NaCuInGaTe4 in I-4 was studied in HSE06, where its atomic volume equals 32.5 Å3/atom.

Sn2Ge3 in Imma was studied in LDA, where its atomic volume equals 26.2 Å3/atom.

Sc4AsSbBi2 in P2/m was studied in r2SCAN, where its atomic volume equals 25.0 Å3/atom.

Co4N in Pm-3m was studied in SevenNet-0 (machine-learned potential), where its atomic volume equals 10.3 Å3/atom.

Hg2Zn3S3Se2 in R3m was studied in LDA, where its atomic volume equals 22.1 Å3/atom.

Within r2SCAN, Heusler TaRu2Al is found to have an atomic volume of 14.5 Å3/atom.

SrRhZn in P-6m2 was studied in PBEsol, where its atomic volume equals 22.3 Å3/atom.

Within r2SCAN, Ta2Pd in I4/mmm is found to have an atomic volume of 16.8 Å3/atom.

Pd2CuSn4 in R-3m (at 1 GPa) was studied in r²SCAN+SOC, where its atomic volume equals 20.6 Å3/atom.

Within HSE06, PdPt5Fe2 in I4/mmm (remark: not the ground state) is found to have an atomic volume of 14.7 Å3/atom.

Within r2SCAN, KY2BiO6 in R3 (under 8 GPa) is found to have an atomic volume of 14.5 Å3/atom.

Within r2SCAN, AlGaNP in P1 is found to have an atomic volume of 15.3 Å3/atom.